First-principles data

Crystal & Case & Functional & Remark & log10(k$_{f}$/s⁻¹) at 200 °C & log10(k$_{f}$/s⁻¹) at 300 °C & log10(k$_{f}$/s⁻¹) at 400 °C \\
\hline
reaction Ru(C6H6)(chd)* → Ru(chd)* + C6H6* on Ru(10-15) & chd: 1,3-cyclohexadiene & harmonic transition-state theory on r²SCAN+rVV10//rev-vdW-DF2 & the same calculation in rev-vdW-DF2 missed its lab check on barriers; an adsorbate's ring lies on the surface, and has nearly left its metal; no saddle, as the path falls straight to the products & 11.1 & 11.5 & 11.8 \\